Computed values

- amorphous Si3N4 with 4.3 NH2 and 4.3 NH per 100 Å² of surface, reaction N-H* + HfCl4 → N-HfCl3* + HCl at a full inhibitor layer of 2,2,6,6-tetramethyl-3,5-heptanedione (enol) (bound by Hthd + NH2* → C11H19O2* + NH3; 1.7 per nm²), 1.16 nm² cell, gas at 10 Pa: transition-state theory on r2SCAN+rVV10 (remark: not checked against measurements; a higher saddle may lie on the way; its edge-sharing tetrahedra may be unusually reactive; one patch of a glass that a learned potential made; the slab has a lower form; with estimated vibrations) Arrhenius Ea of the reaction from the adsorbed state at 250 °C 2.54 eV, log10 of the frequency factor for reaction of the adsorbed molecule in s⁻¹ at 250 °C 10.8, log10 of the first-order rate constant for reaction of the adsorbed species, in s⁻¹, at 250 °C -13.7, log10 of the reactive uptake coefficient at 250 °C -27.3
- amorphous HfO2 with 6.7×10¹⁴ OH/cm², reaction O-H* + Ru(EtCp)2 → O-Ru(EtCp)* + EtCpH (Ru(EtCp)2 = bis(ethylcyclopentadienyl)ruthenium) at a full inhibitor layer of trimethoxy(propyl)silane (bound by Si(nPr)(OMe)3 + H* → SiC5H13O2* + CH4O; 2.5 per nm²), less one molecule per cell,, 1.19 nm² cell, gas at 10 Pa: transition-state theory on HSE06-D3(BJ)//r2SCAN+rVV10 (remark: not checked against measurements; a surface atom is drawn up, over an unknown barrier; an unconfirmed saddle; one patch of a glass that a learned potential made; with estimated vibrations) Arrhenius Ea of the reaction from the adsorbed state at 250 °C 3.54 eV, log10 of the first-order rate constant for reaction of the adsorbed species, in s⁻¹, at 250 °C -21.6, log10 kr (reverse reaction, kr in s⁻¹) at 250 °C 8.2, log10 of the reactive uptake coefficient at 250 °C -31.0
- methylated a-SiO2 (SiOCH model) with 2.8 Si-CH3 and 1.4 OH per nm², reaction MeSH → SMe* + H* (by S-H scission, opening one of the surface's Si-O bonds; MeSH = methanethiol), 1.45 nm² cell, gas at 10 Pa: transition-state theory on optB88-vdW//r2SCAN+rVV10 (remark: r2SCAN+rVV10 missed its lab check on sticking probabilities; one patch of a glass that a learned potential made; the slab may have a lower form) Arrhenius Ea of the reaction from the adsorbed state at 250 °C 1.45 eV, log10 of the first-order rate constant for reaction of the adsorbed species, in s⁻¹, at 250 °C -2.5, log10 kr (reverse reaction, kr in s⁻¹) at 250 °C 3.9, lg(rf / s⁻¹) per site, reverse reaction excluded, T = 250 °C -8.3
- Si0.5Ge0.5(100)-(2×1):Cl (1 Cl per dimer atom), reaction Cl* + B2H6 → H* + B2H5Cl, 1.22 nm² cell, gas at 10 Pa: transition-state theory on rev-vdW-DF2//r2SCAN+rVV10 (remark: this method missed its lab check on sticking probabilities; a lower path may exist; one random arrangement of the alloy) Arrhenius Ea of the reaction from the adsorbed state at 250 °C 1.56 eV, log10 of the first-order rate constant for reaction of the adsorbed species, in s⁻¹, at 250 °C -4.0, log10 kr (reverse reaction, kr in s⁻¹) at 250 °C 1.2, log10 of the reactive uptake coefficient at 250 °C -17.4
- clean W(110) surface, reaction MoCl5 → MoCl4* + Cl* at a full inhibitor layer of trimethoxy(propyl)silane (bound by Si(nPr)(OMe)3 → SiC5H13O2* + CH2O* + ½ H2; 2.0 per nm²), 1.48 nm² cell, gas at 10 Pa: transition-state theory on optB88-vdW//r2SCAN+rVV10 (remark: not checked against measurements; an unconfirmed saddle; the reference layer relaxed to a lower form; with estimated vibrations) Arrhenius Ea of the reaction from the adsorbed state at 400 °C 0.90 eV, log10 of the first-order rate constant for reaction of the adsorbed species, in s⁻¹, at 400 °C 6.4, log10 kr (reverse reaction, kr in s⁻¹) at 400 °C 10.7, lg(rf / s⁻¹) per site, reverse reaction excluded, T = 400 °C 4.1
- bare Ru(0001), reaction HfCpCl3 → C5H4Cl3Hf* + H* (by C-H scission; HfCpCl3 = trichloro(cyclopentadienyl)hafnium) at a full inhibitor layer of acetylacetone (enol) (bound by Hacac → C5H7O2* + ½ H2; 2.5 per nm²), 1.57 nm² cell, gas at 10 Pa: transition-state theory on r2SCAN+rVV10 (remark: not checked against measurements; the inhibitors move aside, over an unknown barrier; with estimated vibrations) Arrhenius Ea of the reaction from the adsorbed state at 250 °C 0.24 eV, log10 of the frequency factor for reaction of the adsorbed molecule in s⁻¹ at 250 °C 12.0, log10 of the first-order rate constant for reaction of the adsorbed species, in s⁻¹, at 250 °C 9.7, log10 kr (reverse reaction, kr in s⁻¹) at 250 °C 2.4, log10 of the reactive uptake coefficient at 250 °C -1.9
- amorphous Al2O3 with 7.2×10¹⁴ OH/cm², reaction O-H* + MoO2Cl2 → O-MoO2Cl* + HCl at a full inhibitor layer of ethanethiol (bound by EtSH + OH* → C2H5S* + H2O; 4.5 per nm²), less one molecule per cell,, 1.11 nm² cell, gas at 10 Pa: transition-state theory on r2SCAN+rVV10 (remark: not checked against measurements; one patch of a glass that a learned potential made; the slab has a lower form; with estimated vibrations) Arrhenius Ea of the reaction from the adsorbed state at 400 °C 0.60 eV, log10 of the frequency factor for reaction of the adsorbed molecule in s⁻¹ at 400 °C 13.2, log10 of the first-order rate constant for reaction of the adsorbed species, in s⁻¹, at 400 °C 8.7, log10 kr (reverse reaction, kr in s⁻¹) at 400 °C 11.2, log10 of the reactive uptake coefficient at 400 °C -0.8
- bare TiN(100), reaction RuO4 → RuO3* + O* at a full inhibitor layer of butanethiol (bound by BuSH → C4H9S* + ½ H2; 5.6 per nm²), less one molecule per cell,, 1.78 nm² cell, gas at 10 Pa: transition-state theory on rev-vdW-DF2//r2SCAN+rVV10 (remark: not checked against measurements; from a constrained structure, not a true saddle; its electronic state is in doubt; the adsorbed precursor is ionized, so this holds only at about one per cell; the inhibitors move aside, over an unknown barrier; the reference layer relaxed to a lower form; the top may be a constrained point on the way into the layer; with estimated vibrations) Arrhenius Ea of the reaction from the adsorbed state at 250 °C 0.59 eV, log10 of the first-order rate constant for reaction of the adsorbed species, in s⁻¹, at 250 °C 6.4
- 4H-SiC(0001) slab with every top-layer silicon atom terminated by one OH group, reaction O-H* + SiMe3(NMe2) → O-SiMe3* + HNMe2 (SiMe3(NMe2) = (dimethylamino)trimethylsilane), 0.98 nm² cell, gas at 10 Pa: transition-state theory on ωB97M-V//r2SCAN+rVV10 (remark: r2SCAN+rVV10 missed its lab check on sticking probabilities; a higher saddle may lie on the way; on the hexagonally stacked one of this polytype's two terraces) Arrhenius Ea of the reaction from the adsorbed state at 250 °C 1.71 eV, log10 of the first-order rate constant for reaction of the adsorbed species, in s⁻¹, at 250 °C -7.8, log10 kr (reverse reaction, kr in s⁻¹) at 250 °C -9.0, log10 of the reactive uptake coefficient at 250 °C -20.1
- clean Cu(111) surface, reaction HfCp(NMe2)3 → C11H22HfN3* + H* (by C-H scission; HfCp(NMe2)3 = (cyclopentadienyl)tris(dimethylamido)hafnium) at a full inhibitor layer of acetic acid (bound by AcOH → C2H3O2* + ½ H2; 6.7 per nm²), 1.48 nm² cell, gas at 10 Pa: transition-state theory on rev-vdW-DF2//r2SCAN+rVV10 (remark: not checked against measurements; the inhibitors move aside, over an unknown barrier; with estimated vibrations) Arrhenius Ea of the reaction from the adsorbed state at 250 °C 2.30 eV, log10 of the first-order rate constant for reaction of the adsorbed species, in s⁻¹, at 250 °C -9.5, log10 of the reactive uptake coefficient at 250 °C -24.9
- amorphous TiO2 with 4.1×10¹⁴ OH/cm², reaction C4H12NOSi* + H2O → C4H13NOSi + OH* at a full inhibitor layer of bis(dimethylamino)dimethylsilane (bound by SiMe2(NMe2)2 + H* → SiC4H12N* + C2H7N; 2.0 per nm²), 1.46 nm² cell, gas at 10 Pa: transition-state theory on optB88-vdW//r2SCAN+rVV10 (remark: r2SCAN+rVV10 missed its lab check on layers' densities and losses; a higher saddle may lie on the way; one patch of a glass that a learned potential made) Arrhenius Ea of the reaction from the adsorbed state at 250 °C 1.02 eV, log10 of the first-order rate constant for reaction of the adsorbed species, in s⁻¹, at 250 °C 2.4, log10 kr (reverse reaction, kr in s⁻¹) at 250 °C 4.8, log10 of the reactive uptake coefficient at 250 °C -9.0
- monoclinic ZrO2(-111), hydroxylated (4.5 bridging OH per nm²), reaction Ru(tmm)(CO)3 → Ru(tmm)(CO)2* + CO (Ru(tmm)(CO)3 = tricarbonyl(trimethylenemethane)ruthenium), 1.33 nm² cell, gas at 10 Pa: transition-state theory on optB88-vdW//r2SCAN+rVV10 (remark: r2SCAN+rVV10 missed its lab check on sticking probabilities) Arrhenius Ea of the reaction from the adsorbed state at 250 °C 1.42 eV, log10 of the first-order rate constant for reaction of the adsorbed species, in s⁻¹, at 250 °C -1.0, log10 kr (reverse reaction, kr in s⁻¹) at 250 °C 10.1, log10 of the reactive uptake coefficient at 250 °C -11.7